First-principles data

La$_3$Mn$_2$Sb$_3$O$_{14}$ in R-3m, #166 by r2SCAN+U => distance between the nearest antimony and oxygen atoms 1.94 Å, distance between the nearest manganese and oxygen atoms 2.01 Å, distance between the nearest lanthanum and oxygen atoms 2.38 Å